Crystal  Symmetry  Case  Theory  Remark  Result
Hf3RuOs2 intermetallic  Cmcm  -  r²SCAN  -  crystal density 16.03 g/cm3; signed distance to the hull of all other phases (positive above) 459 meV atom⁻¹; E_coh 7.31 eV atom⁻¹; DOS at the Fermi level 0.70 per eV per atom
Sr3PbO4  R3m  (11-23) surface  r²SCAN  may be polar  surface energy σ 0.78 J/m2
GeAs  P-3m1  -  r2SCAN+D4  -  formation enthalpy -0.03 eV atom⁻¹
CuInSSe  Pmm2  -  r²SCAN  -  V/N 22.8 Å^3/atom
Ca2O16Te7  C2  -  HSE06  -  theoretical E_g^dir 4.20 eV; theoretical band gap with SOC 4.14 eV; crystal density 4.59 g/cm3; signed distance to the hull of all other phases (positive above) 70 meV atom⁻¹
Pt2Ag  P-3m1  -  optB86b-vdW  -  formation enthalpy -0.01 eV atom⁻¹
Li4Pt intermetallic  I4/m  -  phonons alone in r2SCAN, at 300 K  -  r2SCAN electron mean free path at 300 K 13.2 nm
CdTe2  Pa-3  -  r²SCAN  -  formation enthalpy -0.32 eV atom⁻¹
bismuth monotelluride (BiTe)  Fm-3m  -  r2SCAN+rVV10, from the optical spectrum  -  Drude plasma energy ħω_p 10.21 eV
lanthanum bismuth iron oxide (La2BiFe3O9)  P3c1  -  r2SCAN+U, at 0 K, by one route  -  spontaneous electric polarisation (P_s) 40.3 μC/cm2
BBiF4HgZn  C2  -  r²SCAN  -  formation enthalpy -1.94 eV atom⁻¹
barium scandium gallium oxide (Ba2ScGaO5)  Imma  -  r²SCAN  -  magnetic moment per atom 0.00 Bohr magnetons per atom
RbMn4O8  Cm  -  r2SCANh  -  magnetic moment per atom 0.08 Bohr magnetons per atom
o-MoPRu  -  -  r²SCAN  -  58.4 nm reflectivity calculated with time-dependent DFT 38.6 %; 30.4 nm reflectivity calculated with time-dependent DFT 1.1 %; absorption length at 58.4 nm (TDDFT) 5.9 nm; absorption length at 30.4 nm (TDDFT) 12.1 nm
BaCdSiS4  Ama2  -  r2SCAN+rVV10  -  static dielectric constant ε_0 8.7
Pd2PtCdIn2 intermetallic  Pmc2_1  -  r²SCAN  -  magnetic moment per atom 0.00 Bohr magnetons per atom